Simulation summary

Within B2GP-PLYP-D3(BJ)//ωB97X-D3(BJ), the dipolar dissociation (DD) channel e⁻ + Te(NCO)2 → [NCO]⁻ + [Te(NCO)]⁺ + e⁻ (gas phase) (remark: not checked against measurements) is found to have an Eth (thermochemical, 0 K) of 7.66 eV.